DFT results

formula; system; method; remark; sphere-projected s population difference for the same atom (defective minus defect-free)
amorphous-phase InGaZnO4; "Ga atom (with a share of the trapped electrons; neighbours O at 1.88, 1.95 and 2.03 Å; nearest metal Zn at 2.51 Å; 1.62 Å from the defect) at an O vacancy with one H 2.1 Å away (charge -1; as H on metal; the missing O was bonded to 1 Ga and 2 Zn; the metals nearest to the vacant site are Zn at 1.4 Å, Ga at 1.6 Å, Zn at 2.8 Å, Zn at 3.4 Å and Zn at 3.6 Å)"; r2SCAN; "a learned potential made the glass; metals trap two of the electrons, and in HSE06 such forms are almost never as stable as charge +1"; 0.16